Simulation summary

α-cristobalite SiO2(101) slab with single (Q3) silanols at a coverage of 4.9 nm⁻², C atom (bonded to 3 H and N; one of 6 alike) of intact adsorbed Al(NMe2)3, surface concentration Γ = 0.61 nm⁻²
functional: PBEsol ΔSCF on r²SCAN+rVV10 geometries
remark: its lab check passed, but had no case like this; at best metastable, as a reacted form is lower
core-level C 1s binding energy (from the vacuum level of the adsorbate-free surface, calibrated to one measured line): 290.81 eV